Calculated properties

Q: What does PBEsol+D3(BJ)+SOC give for Li4BrCl3 (Amm2)?
A: The computed min. direct gap is 5.114 eV.

Task: estimate the evGW@r²SCAN result for AlGa2PSb2 (Imm2, orthorhombic).
Answer: computed min. direct gap 1.168 eV

Q: What does vdW-DF3-opt1 give for Bi2Ge2S2Te3 (R3m, rhombohedral)?
A: The computed min. direct gap is 0.693 eV.

Task: estimate the HSE result for the cesium rubidium aluminum sulfide CsRbAl2S4 (C2, monoclinic) (-3% [010] uniaxial strain, lateral dimensions fixed).
Answer: computed min. direct gap 4.555 eV

Task: estimate the HSE result for CsKPdCl4 (Pmmm) (-3% biaxial strain in the (001) plane).
Answer: computed min. direct gap 3.185 eV

Task: estimate the GGA-PBEsol result for GeIn2O6Zn (R3, rhombohedral).
Answer: computed min. direct gap 1.575 eV

Q: What does r²SCAN give for MgCdZn2S4 (R3m) (-1.2% uniaxial strain along [11-20])?
A: The computed min. direct gap is 2.142 eV.

Task: estimate the HSE result for SSe2TeZn4 (P3m1, trigonal).
Answer: computed min. direct gap 1.378 eV

Task: estimate the HSE result for the lanthanum copper indium oxide LaCu2InO4 (P-3m1, trigonal) (biaxially strained by +3% in the (0001) plane, cell otherwise fixed).
Answer: computed min. direct gap 1.932 eV, E_strained − E_unstrained 19.60 meV/atom and avg. in-plane stress (+ = tension) 6.135 GPa

Task: estimate the HISS+SOC result for CCaFO3Rb (P-6m2, hexagonal) (cell parameters taken from RbSrCO3F).
Answer: computed min. direct gap 6.700 eV

Q: What does evGW0@r²SCAN give for beryllium acetylide (P4_2/mnm, tetragonal)?
A: The computed min. direct gap is 3.619 eV.

Task: estimate the TPSSh result for the strontium calcium selenide Sr3CaSe8 (P2, monoclinic) (uniaxially strained by +2.4% along [001]).
Answer: computed min. direct gap 1.337 eV